monoclinic hafnia (space group #14), H-N pair (H<sub>i</sub>–N<sub>i</sub>), μ<sub>tot</sub>(q = +1) = 1 μB, μ<sub>tot</sub>(q = 0) = 0 μB, q = +1 in a metastable atomic configuration; DD-r2SCAN (remark: one charge is never the lowest (negative U); the host also self-traps holes; such values missed their lab check); vertical emission energy for radiative hole capture at charge state 0: 0.36 eV; vertical photoionization energy for hole emission from charge state +1: 3.73 eV